Within HSE, KLi6BiO6 [R-3m] is found to have a theoretical occupied-unoccupied gap of 3.203 eV. Ta_Ti in Al₃Ni₂Ti [P4/mmm] (site fraction 1/4) was studied in GGA-PBEsol, where its DOS near EF (about ±0.4 eV) equals 0.514 states/eV per atom. Within HSE, a neutral Cd-on-Zn antisite in Cd2Hg3ZnS6 [P3m1] (48-atom cell) is found to have a theoretical largest Eg near the Fermi energy of 1.146 eV and a theoretical occupied-unoccupied gap of 1.146 eV. Ca₄Po₃Te [Pm3̄m] was studied in HSE, where its average volume per atom equals 34.3 Å^3/atom. Pd_Ag in AgRu₄MoNb₂ [P4/mmm] (site fraction 1/4) was studied in GGA-PBEsol, where its DOS near EF (about ±0.4 eV) equals 0.938 states/eV per atom. The (010) surface plane of lapieite (NiCuSbS₃) (d_slab = 11.1 Å) was studied in LDA, where its ionisation energy equals 5.21 eV. a (100)-oriented Ga₅N₂P₂As surface [Imm2] (d_slab = 7.3 Å) was studied in GAM, where its E_vac − E_CBM equals 4.10 eV. Within r2SCAN+SOC, a vanadium substitutional on Nb in Mo₄NbTa₃ [P4/mmm] (site fraction 1/4) (remark: doubtful: it includes the strain energy of another functional's geometry) is found to have an energy of substitution of 0.28 eV.